Zn2CuCaSe4 (space group I-42m), -1.2% uniaxial strain along [110]
functional: DFT-PBEsol
mean atomic volume: 24 Å3/atom

YLa7O12 (space group Pm), +1.6% biaxial strain in the (001) plane, other dimensions held
functional: PET-OMat-S (machine-learned potential)
strain-induced change in total energy: 5.141 meV atom⁻¹
mean in-plane stress σ∥ (positive = tensile): 3.089 GPa

Ru2Sb3 (space group R-3c), on the lattice of Fe2Sb3
functional: PBEsol+DMFT
largest persistent d-electron local moment in the paramagnet: 0.058 μB
max. instantaneous d moment: 1.378 μB
quasi-particle mass in units of the bare band mass: 1.087

ZrFeSi (space group P4/nmm)
functional: HISS
bulk modulus K: 156 GPa

Pb2CaO5 (space group P-1)
functional: AM05
calculated minimum direct band gap: 0.603 eV

ZrLaN2 (space group R-3m)
functional: DFT-PBEsol
formation energy per atom: -1.7 eV/atom

In3AsSb2 (space group Cm), +1.6% uniaxial strain along [010], other dimensions held
functional: DFT-PBEsol
DOS within ~0.2 eV of EF: 0.401 states/eV per atom

Re2Ba6N6O (space group R-3), +1.6% biaxial strain in the (0001) plane
functional: SOGGA
calculated band-gap energy: 0.0 eV